Calculated properties

Compound  Space group  Functional  Result
Rh2NiPtPb8  P422  LDA  density of states within about 0.4 eV of the Fermi level 0.551 states/eV per atom; energy of mixing from RhPtPb4 and RhNiPb4 in the I422 structure -0.083 meV/atom
Na2In3SnPb2  Pmmm  r2SCAN  density of states within about 0.4 eV of the Fermi level 0.470 states/eV per atom